First-principles data

| Formula | Symmetry | Case | Method | Remark | Result |
|---|---|---|---|---|---|
| Ta2Pd | P4/nmm, no. 129 | +0.75% shear strain between [001] and [100] | rMS-RPBEl | - | density of states within about 0.2 eV of the Fermi level 0.809 states/eV per atom |
| Sc3Ni2Zn | P4/mmm, no. 123 | - | DFT (PBEsol) | doubtful | density of states within about 0.2 eV of the Fermi level 0.710 states/eV per atom |
| LaHfPd2 | P4/mmm, no. 123 | - | r2SCAN+SOC | - | density of states within about 0.2 eV of the Fermi level 0.785 states/eV per atom |
| LaSc2Si3 | P4/mmm, no. 123 | on the lattice of LaSc2Al3 | DFT (PBEsol) | - | density of states within about 0.2 eV of the Fermi level 0.969 states/eV per atom; Drude plasma energy (mean over directions) 3.833 eV; Drude plasma energy (in the basal plane) 4.091 eV; Drude plasma energy (along c) 3.258 eV; resistivity times mean free path, ρλ (mean over directions) 13.09 10⁻¹⁶ Ω m²; resistivity times mean free path, ρλ (in the basal plane) 11.41 10⁻¹⁶ Ω m² |
| B2 CoSi | - | +6.75% shear strain between [001] and [110] | r2SCAN+rVV10 | - | density of states within about 0.2 eV of the Fermi level 0.568 states/eV per atom; mean Fermi velocity 2.341 10⁵ m/s; spin polarisation near the Fermi level -68.72 %; largest spin moment on one atom 0.929 μB; energy relative to the unstrained cell 15.80 meV/atom; shear stress 7.210 GPa |
| Ag2Si | P4/nmm, no. 129 | - | HSE06 hybrid DFT | - | density of states within about 0.2 eV of the Fermi level 0.318 states/eV per atom |
| TaW3 | Immm | +2% biaxial strain in the (001) plane | r2SCAN+SOC | - | density of states within about 0.2 eV of the Fermi level 0.336 states/eV per atom; mean Fermi velocity 7.438 10⁵ m/s; energy relative to the unstrained cell 17.90 meV/atom; mean in-plane stress, positive in tension 8.388 GPa |
| Ti4Co3Cu | Pmmm | +1.5% shear strain between [100] and [010] | MVS | - | density of states within about 0.2 eV of the Fermi level 0.672 states/eV per atom; spin polarisation near the Fermi level 56.27 %; largest spin moment on one atom 1.407 μB |
| MnRuNiAl | F-43m | +2.25% uniaxial strain along [001], other dimensions held | WC | - | density of states within about 0.2 eV of the Fermi level 0.659 states/eV per atom; mean Fermi velocity 1.509 10⁵ m/s; spin polarisation near the Fermi level 74.42 %; largest spin moment on one atom 3.067 μB |
| ZnAg | P-3m1, no. 164 | - | r2SCAN+SOC | - | density of states within about 0.2 eV of the Fermi level 0.265 states/eV per atom; mean Fermi velocity 10.35 10⁵ m/s |
| In3GaBi4 | I-42m | - | r2SCAN meta-GGA | - | density of states within about 0.2 eV of the Fermi level 0.050 states/eV per atom |
| Nb4C2SnS | P-6m2, no. 187 | - | DFT-LDA | - | density of states within about 0.2 eV of the Fermi level 0.443 states/eV per atom |